Simulation summary

Q: What does harmonic transition-state theory on optB88-vdW//rev-vdW-DF2 give for the reaction AlCpCl2* → AlCl2* + (Cp)* on Al/Rh-terminated RhAl(110) (remark: the same calculation in rev-vdW-DF2 missed its lab check on barriers)?
A: The log₁₀ of the forward rate constant k<sub>f</sub> (s⁻¹) at 200 °C is 10.8, the log₁₀ of the forward rate constant k<sub>f</sub> (s⁻¹) at 300 °C is 11.2, the log₁₀ of the forward rate constant k<sub>f</sub> (s⁻¹) at 400 °C is 11.5, the log10 of the reverse rate constant in s⁻¹ at 300 °C, per site at unit coverages is 9.7 and the log₁₀ of the surface reaction probability per collision from the gas phase at 300 °C is 0.0.

Q: What does HSE06 hybrid DFT give for Ag on W's site in free-standing monolayer 2H-WS2?
A: The charge state with the lowest formation energy at midgap E<sub>F</sub> is 0.00 e, the stable charge state, max. is 1 e and the lower end of the range of stable charges is -1 e.

Q: What does r2SCAN-D4//PBE0-D3(BJ) give for the gas-phase reaction SnEt4 + HF → SnEt3F + C2H6 (remark: not checked against measurements)?
A: The reaction enthalpy change, ΔH<sub>rxn</sub> (298 K) is -115.4 kJ mol⁻¹.

Task: estimate the DFT (PBEsol) result for Sc3Ni4Ge4 (space group Immm) (r2SCAN structure, axes a < b < c).
Answer: ⟨v<sub>F</sub>⟩ 3.08 ×10⁵ m/s

Task: estimate the ωB97M-V/C-PCM//B3LYP-D4 result for the aqueous cleavage of the In-O bond of In(OH)2(H2O)-OZn(OH)(H2O)2 (a cluster model of an oxide of In, Ga, Zn or Sn, such as IGZO or ITO) by H3PO4 (plus 3 explicit H2O, etchant conc. 1 M, route beginning with attachment of the incoming group to the metal) (remark: this method missed its lab check; in ωB97M-V/SMD it lies below a neighboring minimum, so is no barrier from that side; includes the metal's uptake of water; the metal may hold too few waters; forms with a further bridge, which can be much lower, were left out).
Answer: Gibbs free energy of the second transition state (H transfer) relative to the separated reactants at 25 °C -55.5 kJ mol⁻¹

Task: estimate the HISS result for an O vacancy holding two H in amorphous In-Ga-Zn oxide (In:Ga:Zn = 1:1:4) (6 sampled sites that can trap electrons, Fermi level at the conduction band minimum) (remark: a learned potential made the glass; not checked against measurements).
Answer: percentage of sites favoring the +2 charge state energetically 67 % and percentage of sites favoring the 0 charge state energetically 33 %

Task: estimate the HSE06 on r2SCAN geometries result for an O atom (bonded to 2 In and 1 Ga; 2.62 Å from the defect) at an O vacancy holding two H (charge +2; as one H on metal and a hydroxyl; the missing O was bonded to 3 In and 1 Zn; nearest metals Zn at 1.9 Å, In at 2.0 Å, In at 2.3 Å, In at 2.9 Å and Zn at 3.7 Å) in amorphous In-Ga-Zn oxide (In:Ga:Zn = 1:1:2) (remark: such values missed their lab check; a learned potential made the glass).
Answer: C_Q(¹⁷O) 6.14 MHz

Q: What does rev-vdW-DF2 give for the band of the antisymmetric deformation of CH3 bonded to N (8 modes per cell) at the reacting site before the step O-Hf(C5H5)(NMe2)2* → O-HfH(C5H5)(NMe2)* + MeN=CH2 (earlier: HfCp(NMe2)3 binds at O-H and loses NMe2 as HNMe2) on α-cristobalite SiO2(101) with 4.9 single silanols per nm² (1.6 nm² cell) (remark: not checked against measurements)?
A: The absolute IR intensity A per cell (E-field perpendicular to the surface) is 16 km/mol.

Task: estimate the r2SCAN meta-GGA result for a Ga atom (neighbours O at 1.89, 1.90, 1.91 and 1.96 Å; H at 1.68 Å; nearest metal Zn at 3.04 Å; 1.68 Å from the defect) at interstitial H (charge -1; as H on metal; nearest metals Ga at 1.7 Å, In at 1.9 Å, Zn at 2.2 Å, Ga at 3.0 Å and In at 3.4 Å) in amorphous In-Ga-Zn oxide (In:Ga:Zn = 3:1:2) (remark: such values missed their lab check; a learned potential made the glass; the structure isn't a minimum in HSE06; usually not the lowest form at this charge).
Answer: ⁷¹Ga QCC (C_Q) 7.9 MHz and electric field gradient asymmetry parameter 0.66

Task: estimate the HSE06-D3//r2SCAN+rVV10 result for B<sub>2</sub>H<sub>6</sub>-adsorbed hydroxylated m-ZrO<sub>2</sub> (-111) surface, 4.5 bridging OH groups/nm² (coverage 0.75 per nm², reacted: 1 of its B on 1 O, 1 of its H on 1 Zr, 1 of its B on 1 Zr, rearranged, and in the adsorbate 1 B-H bond opened, and in the surface 1 Zr-O bond opened and 1 Zr-O bond formed) (remark: not checked against measurements; other products may be lower).
Answer: reactive adsorption energy from the gas (negative if exothermic) -1.39 eV

Task: estimate the HSE06-D3(BJ)//r2SCAN+rVV10 result for the etch step (*Si)2SiBr2 → the surface without it + SiBr2(g) (SiBr2 leaving; once the site has reacted with 1 HBr) on (2×1)-reconstructed Si(100) carrying one Br on every dimer atom (lateral cell area of 1.18 nm²) (remark: not checked against measurements; includes the strain of a crowded layer).
Answer: ΔE<sub>rxn</sub> (to adsorbed products) 1.88 eV

Task: estimate the a collision-limit estimate on r2SCAN-D4//PBE0-D3(BJ) result for the gas-phase reaction Y(triaz)3 → Y(triaz)2 + triaz (triaz: 1,3-diisopropyltriazenido) (remark: not checked against measurements; the functionals disagree widely).
Answer: log10(k∞,max/s⁻¹) at 200 °C -25.5, log10(k∞,max/s⁻¹) at 300 °C -16.8 and log10(k∞,max/s⁻¹) at 400 °C -10.7

Task: estimate the LDA on r2SCAN+rVV10 geometries result for a ferroelectric Pca2_1 Hf<sub>0.5</sub>Zr<sub>0.5</sub>O<sub>2</sub>(001) film sandwiched between W(110) electrodes under short-circuit conditions (film: 10 cation layers, ordered alloy, single domain, electrodes: BCC W strained to film, interfaces: abrupt, polarization reference: cubic fluorite) (remark: the same calculation in HSE06 missed its lab check).
Answer: electron injection barrier at the electrode from which the polarization points away 1.25 eV, electron Schottky barrier height with polarization pointing toward the interface 1.57 eV, hole Schottky barrier height with polarization pointing away from the interface 2.74 eV and Schottky barrier for holes Φ<sub>Bp</sub> (P toward the contact) 2.42 eV

Task: estimate the ωB97M-V//ωB97X-D3(BJ) result for gas-phase fragmentation of the C<sub>4</sub>H<sub>2</sub>⁻ anion to CHCCC⁻ and atomic hydrogen (parent molecule: butadiyne) (remark: not checked against measurements; the ion is at best metastable).
Answer: energy of dissociation at 0 K 1.72 eV

Q: What does r2SCAN+rVV10//rev-vdW-DF2 give for Al(N(CH<sub>3</sub>)<sub>2</sub>)(CH<sub>3</sub>O) adsorbed on Al-terminated Al<sub>3</sub>Ta(110) (remark: the same calculation in rev-vdW-DF2 missed its lab check)?
A: The formation energy (reference states: Al(s), CH<sub>4</sub>(g), NH<sub>3</sub>(g), H<sub>2</sub>O(g), H<sub>2</sub>(g)) is 0.51 eV.

Task: estimate the TASK on r2SCAN geometries result for F-43m InP containing 6.1×10²⁰ cm⁻³ of Be_In defects (3.12% of In sites) (periodic doping, neutral charge state, lattice vectors held at pristine r2SCAN+rVV10 values, SOC off) (remark: not checked against measurements).
Answer: VBM shift upon doping, with host-core alignment 0.041 eV, spectral weight retained by the valence band edge 98 %, fraction of the valence band edge state on beryllium 0.3 %, CBM shift upon doping, with host-core alignment 0.040 eV, Bloch character retained by the conduction band edge 99 % and beryllium character of the conduction band edge 0.7 %

Q: What does LAK on r2SCAN geometries give for a Ga atom (bonded to 4 O; to 5 O without the defect; 2.09 Å from the defect) at an O vacancy (charge 0; the missing O was bonded to 1 In, 2 Ga and 1 Zn; nearest metals Ga at 1.6 Å, In at 1.7 Å, Ga at 2.1 Å, Zn at 2.5 Å and Zn at 3.6 Å) in amorphous InGaZnO_x (In/Ga/Zn molar ratio 1/2/1) (remark: such values missed their lab check; a learned potential made the glass)?
A: The ⁷¹Ga QCC (C_Q) is 23.3 MHz.

Q: What does r2SCAN+rVV10 give for the reaction SiHSiH3(g) + H* → SiH2(SiH3)* (insertion in a surface bond) at a surface Ge atom next to Si on H-covered Si(001)-2×1 (2.36 nm² cell) (remark: a structure isn't fully relaxed)?
A: The zero-point energy correction to the reaction energy from the separated reactants to the product is 0.12 eV.

Task: estimate the PBE0-D3(BJ) result for the gas-phase reaction Ge(NEt2)4 → GeH(NEt2)3 + EtN=CHMe (remark: not checked against measurements).
Answer: reaction enthalpy change, ΔH<sub>rxn</sub> (298 K) 96.9 kJ mol⁻¹ and entropy of reaction, ΔS<sub>rxn</sub> (T = 298 K, P = 1 bar) 218 J/(mol K)

Task: estimate the r2SCAN with semicore states result for a Ga atom (bonded to 4 O at 1.82 to 1.91 Å) in amorphous Ga-Zn oxide (Ga:Zn = 5:1) (defect-free, quenched sample 2) (remark: such values missed their lab check; a learned potential made the glass).
Answer: ⁷¹Ga QCC (C_Q) -20.2 MHz

Task: estimate the HSE06 hybrid DFT result for tungsten incorporated on the hafnium sublattice in polar orthorhombic hafnium oxide (space group Pca2<sub>1</sub>, no. 29) (most stable geometry for each charge state) (remark: not checked against measurements).
Answer: relaxation volume at charge +1, Fermi level at the top of the valence band -4.5 Å3 and defect relaxation volume in charge state +1 at E<sub>F</sub> = E<sub>CBM</sub> -3.1 Å3

Task: estimate the PBEsol on rescaled r2SCAN geometries result for decohesion at a (111) layer of scandium atoms substituting for aluminum in aluminum (space group Fm-3m, no. 225) (1 Sc per 4 primitive in-plane unit cells (planar density 3.63 × 10¹⁴ cm⁻²), electrically neutral cell, fracture plane between layers initially 2.30 Å apart) (remark: the same calculation in r2SCAN missed its lab check).
Answer: change in relaxed work of separation per Sc atom (bulk-to-surface segregation energy, negative if embrittling) 0.18 eV and change in relaxed work of separation ΔW<sub>sep</sub>/W<sub>sep</sub>,0 relative to the pure crystal 5.2 %

Q: What does HISS give for a regular In-O bond near the boundary between an amorphous SiO<sub>2</sub> layer and its amorphous InGaZnO<sub>4</sub> underlayer (model 2) (0.4 Å into the amorphous SiO2 from interface 1, total charge 0, reaction: among the atoms of In-O + HCl, a step that breaks In-O, In-O and In-O and forms In-O, In-O, In-Cl and Zn-O) (remark: one path at one site in one model; an end point may not be fully relaxed; may include a change elsewhere in the stack; the path dips below its end; not checked against measurements)?
A: The energy change of the reaction (products minus reactants) is 0.14 eV.

Q: What does ωB97X-D3(BJ) give for the reactant complex of the gas-phase oxidative addition RhH(CO)3 + NH3 → RhH2(NH2)(CO)3 (singlet)?
A: The N–H distance (bond broken in the reaction) is 1.01 Å, the nitrogen-hydrogen bond order from Mayer analysis for the bond that the reaction breaks is 0.98, the Rh-N bond distance (bond that forms during the reaction) is 2.25 Å, the MBO of the Rh–N bond that forms in the reaction is 0.32, the Rh-H bond distance (bond that forms during the reaction) is 2.78 Å and the MBO of the Rh–H bond that forms in the reaction is 0.00.

Task: estimate the HSE06 + Boltzmann transport with a constant mean free path result for LiPtAl<sub>2</sub> (space group Fm-3m, no. 225) (structure optimized with r2SCAN) (remark: the same calculation in r2SCAN missed its lab check).
Answer: apparent charge-carrier density from the modulus of the mean Hall constant at 295 K 2.70 ×10²² cm⁻³ and μ<sub>H</sub>(295 K) per nm of mean free path 2.16 cm2/V·s

Task: estimate the HISS result for the N_O defect in amorphous InGaZnO<sub>4</sub> (oxygen site, original nearest neighbors: Ga 1.81 Å, Zn 2.00 Å, In 2.10 Å) (remark: a learned potential made the glass; not checked against measurements, and a related check on crystals missed; a single hole may be bound too weakly; one site in one model).
Answer: donor level (0/1+) below E<sub>c</sub> 1.00 eV, acceptor level (1-/0) below E<sub>c</sub> 0.98 eV, donor level (0/1+) above E<sub>v</sub> 2.25 eV and acceptor level (1-/0) above E<sub>v</sub> 2.28 eV

Task: estimate the B2GP-PLYP-D3(BJ)//ωB97X-D3(BJ) result for gaseous CoCp2 (name: bis(cyclopentadienyl)cobalt) (remark: the double hybrid and the other functionals disagree; a ground state's spin is unsure).
Answer: ionization energy without geometry relaxation 4.68 eV

Q: What does HSE06 on r2SCAN geometries give for an O atom (neighbours Zn at 1.85 Å (which has 3 O), In at 2.06 Å (4 O), In at 2.10 Å (6 O); 3.24 Å from the defect) at an O vacancy holding one H (charge 0; as H on metal; the missing O was bonded to 1 In and 2 Ga; nearest metals In at 2.0 Å, Zn at 2.2 Å, In at 3.1 Å, Ga at 3.2 Å and Ga at 3.2 Å) in amorphous InGaZnO_x (In/Ga/Zn molar ratio 2/3/1) (remark: not checked against measurements; a learned potential made the glass; this form is never the stable one in HSE06)?
A: The A<sub>iso</sub>(¹⁷O) is -66.3 MHz, the ¹⁷O hyperfine principal value (smallest in magnitude) is -55.6 MHz, the ¹⁷O HFC tensor principal value of intermediate magnitude is -56.1 MHz and the principal ¹⁷O hyperfine coupling constant of largest magnitude is -87.1 MHz.

Q: What does r2SCAN-D4//ωB97X-D3(BJ) give for the gas-phase dissociation ZnH(OSiMe3) → Zn(OSiMe3) + H (remark: not checked against measurements)?
A: The BDE(0 K) is 3.43 eV.

Task: estimate the ωB97M-V//ωB97X-D3(BJ) result for gaseous WH2Cl (name: chlorodihydridotungsten).
Answer: spin degeneracy of the electronic ground state 4

Q: What does DFT (PBEsol) give for the oxygen interstitial in lanthanum disilicide (space group I4<sub>1</sub>/amd, no. 141) (remark: not checked against measurements)?
A: The formation energy above that of the most favorable O site, at the La-rich extreme where the formation energy of a native defect falls to zero is 0.15 eV, the formation energy above that of the most favorable O site, at the Si-rich extreme where the formation energy of a native defect falls to zero is 0.00 eV and the defect formation energy relative to the lowest-energy O site, with chemical potentials halfway between their extremes is 0.00 eV.

Q: What does r2SCAN+rVV10//rev-vdW-DF2 give for NBN* → BN* + N* on Ir(211) (remark: not checked against measurements)?
A: The reaction energy for separately adsorbed reactants and products is -1.12 eV.